monoclinic HfO2 [P2_1/c], Y at the Hf position adjacent to a H interstitial defect, charge -1, spin 1/2, about C1 symmetry, nucleus: Hf with 7 O at 2.05 to 2.24 Å, 3.54 Å from the atom with the most spin by PBEsol on HSE06 geometries (remark: hardly checked against measurements for such a metal; this charge is never the stable one; the orbital term is left out, and may be large; the isotropic part lacks core polarization) => isotropic ¹⁷⁷Hf hyperfine coupling a 12.9 MHz, axial ¹⁷⁷Hf hyperfine coupling b (A∥ = a + 2b) -0.42 MHz